First-principles data

1. α-quartz silica (space group No. 154), boron-phosphorus pair (B_{Si}–P_{Si}), charge +1, spin 1/2, about C1 symmetry, nucleus: O with 2 Si at 1.61 to 1.62 Å, 4.47 Å from the atom with the most spin: r²SCAN on HSE06 geometries e²qQ/h for ¹⁷O -5.05 MHz, Voronoi spin population of the atom 0.030 electrons
2. Ti(NH2)I* + H* → Ti(NH2)* + HI* on TiN(100) (N/Ti termination): optB88-vdW//rev-vdW-DF2 (remark: the same calculation in rev-vdW-DF2 missed its lab check; no saddle, and the path may rise further; the top lies below the separated reactants or products) top of the proposed energy profile, referenced to the individually adsorbed reactants 2.43 eV
3. pristine W(110), MoO2Cl2 adsorbed on a full inhibitor layer of dichlorodimethylsilane (bound by SiMe2Cl2 → SiC2H6* + 2 Cl*; 2.0 per nm²), less one molecule per cell,, 1.48 nm² surface unit cell, gas-phase pressure of 10 Pa: transition-state theory on optB88-vdW//r²SCAN+rVV10 (remark: not checked against measurements; with estimated vibrations) log10 θ_mol,eq (fractional, non-reactive) at 400 °C 0.0
4. gaseous CuF(NH2), name: amidofluorocopper: CCSD(T)//ωB97X-D3(BJ) (remark: not checked against measurements) vertical IP 10.08 eV, EA (vertical) 2.43 eV, electron affinity (adiabatic) 2.53 eV, anion vertical electron detachment energy (VEDE) 3.14 eV
5. bare AlN(10-10), recoil ejection of N from the surface, kick 25° from the outward normal at a random open azimuth to the N atom, which has 3 N-Al bonds to the surface and is outermost, 0.93 nm² cell at 0 K, one trajectory after a recoil of 10.47 eV: r²SCAN molecular dynamics potential energy change ΔV at 5.4 fs along the trajectory 1.91 eV, potential energy change ΔV at 10.84 fs along the trajectory 4.94 eV, potential energy change ΔV at 18.17 fs along the trajectory 7.15 eV, potential energy change ΔV at 27.54 fs along the trajectory 8.06 eV, potential energy change ΔV at 38.91 fs along the trajectory 8.69 eV, potential energy change ΔV at 54.6 fs along the trajectory 8.90 eV
6. the gas-phase dissociative electron attachment e⁻ + ZnEt(NHtBu) → ZnEt + NHtBu⁻: PBE0-D3(BJ)//ωB97X-D3(BJ) (remark: not checked against measurements) 0 K thermochemical threshold energy 2.55 eV
7. diamond-cubic germanium, interstitial fluorine, N_defect = 1e20 cm^-3, charge state -1, free-carrier scattering omitted: r²SCAN + T-matrix and Boltzmann transport (remark: this method missed its lab check on dopants that give free carriers) defect contribution to the mean phonon scattering rate at 0.5 THz 0.0061 ns⁻¹, defect contribution to the mean phonon scattering rate at 1 THz 0.12 ns⁻¹, defect contribution to the mean phonon scattering rate at 1.5 THz 1.5 ns⁻¹, defect contribution to the mean phonon scattering rate at 2 THz 53 ns⁻¹, defect contribution to the mean phonon scattering rate at 3 THz 26 ns⁻¹, defect contribution to the mean phonon scattering rate at 4 THz 6.8 ns⁻¹
8. gaseous TiOBr2⁺, doublet, cation of: dibromooxotitanium: ωB97X-D3(BJ) Ti Hirshfeld charge 0.90 e, O Hirshfeld charge -0.24 e, partial charge per Br atom (Hirshfeld) 0.17 e, Hirshfeld atomic spin population of titanium 0.00, Hirshfeld atomic spin population of oxygen 0.00, Hirshfeld spin on each Br 0.50
9. reaction Mo(Cp)* + H* → Mo* + CpH* on Si-terminated Mo3Si(110): harmonic transition-state theory on optB88-vdW//rev-vdW-DF2 (remark: the same calculation in rev-vdW-DF2 missed its lab check on barriers; only an estimate, as no saddle converged) base-10 logarithm of the per-site reverse rate constant in s⁻¹ at 300 °C and unit coverages 6.6
10. gaseous MoF(OH), name: fluoro(hydroxo)molybdenum: ωB97M-V//ωB97X-D3(BJ) (remark: not checked against measurements) vertical IP 8.25 eV, adiabatic IP 7.86 eV, EA (vertical) 0.86 eV
11. N DB with three Ga back bonds near the Si3N4/GaN interfaces on the polar faces, 0.8 Å into the GaN from interface 2, the N face, (000-1), of GaN against Si3N4, total charge 0, reaction: N-H + H′2 → N-H′ + HH′: r²SCAN + harmonic transition-state theory (remark: one path at one site in one model; more than one step, with one saddle converged; only H's modes are counted; no tunnelling; not checked against measurements) factor by which the forward reaction is faster with hydrogen than with deuterium at 125 °C 4.1, factor by which the forward reaction is faster with hydrogen than with deuterium at 400 °C 2.4, H/D KIE for the reverse step at 125 °C 4.1, H/D KIE for the reverse step at 400 °C 2.4
12. aqueous cleavage of the Si-Si bond of SiH3-SiH3 (a cluster model of silicon) by HF with acetic acid, with 3 extra waters treated explicitly, 1 mol L⁻¹ preassembled etchant, direct pathway involving no adduct: r²SCAN-D4/SMD//B3LYP-D4 (remark: this method missed its lab check) ΔG‡(25 °C, largest rise from reactants or any earlier minimum) 105.3 kJ/mol, log10(k_Eyring/s⁻¹) per bond at 25 °C with 1 mol/L pre-associated etchant -5.7